Computed values

Task: estimate the DFT (r2SCAN) result for Pb3WO6 in R3.
Answer: magnetic moment per atom 0.00 μB per atom

Q: What does DFT (r2SCAN) give for AmNiBN in P4/nmm?
A: The magnetic moment per atom is 0.00 μB per atom.

Q: What does DFT (r2SCAN) give for Na2Mn(SO4)F2 in P21/m?
A: The magnetic moment per atom is 0.00 μB per atom.

Q: What does DFT (r2SCAN) give for Si2ON2 in Pnma?
A: The magnetic moment per atom is 0.00 μB per atom.

Q: What does DFT (r2SCAN) give for beryllium fluoride (BeF2) in I4132?
A: The magnetic moment per atom is 0.00 μB per atom.

Q: What does DFT (r2SCAN) give for BaRh4P4 in Cmmm?
A: The magnetic moment per atom is 0.00 μB per atom.

Q: What does r2SCAN+rVV10 give for KAg2NbS4 in I-42m?
A: The magnetic moment per atom is 0.00 μB per atom.

Task: estimate the r2SCAN+U result for Ba3Mn5O8 in P1.
Answer: magnetic moment per atom 0.31 μB per atom

Q: What does DFT (r2SCAN) give for YbClF in P4/nmm?
A: The magnetic moment per atom is 0.00 μB per atom.

Q: What does DFT (r2SCAN) give for KNa(BH4)2 in R-3m?
A: The magnetic moment per atom is 0.00 μB per atom.

Task: estimate the DFT (PBE) result for Ni5P in P4/mcc.
Answer: magnetic moment per atom 0.00 μB per atom

Q: What does DFT (PBE) give for Cs5GdS4 in P-42c?
A: The magnetic moment per atom is 0.70 μB per atom.